DFT results

1. BaCu2In (space group R-3m, #166), neutral V_Ba, 32-atom cell: GGA-PBEsol mean density of states in a window of roughly ±0.4 eV centred on E_F 0.547 states/eV per atom
2. Mn2FeAl3 (space group P4/mmm), (110) surface, 8.0 Å film: HLE17 calculated electronic band gap 0.00 eV